| Formula | System | Theory | Remark | ΔE_seg (bulk Ir substitutional reference, negative = exothermic segregation) [eV] |
|---|---|---|---|---|
| Si at the Σ11 (113)[1-10] symmetric tilt grain boundary in fcc Ir | substituting on the most open Ir site, one solute atom per 0.86 nm² | r2SCAN meta-GGA | this method missed its lab check | 0.11 |